Computed values

crystal, case, method, remark, "log10 θ_mol,eq (fractional, non-reactive) at 250 °C"
amorphous HfO2 surface with an OH density of 6.7 nm⁻², "diethylzinc adsorbed on a full inhibitor layer of aniline (bound by aniline + OH* → C6H6N* + H2O; 4.2 per nm²), 1.19 nm² supercell, gas pressure 10 Pa", transition-state theory on optB88-vdW//r²SCAN+rVV10, not checked against measurements; one patch of a glass that a learned potential made; with estimated vibrations, -7.2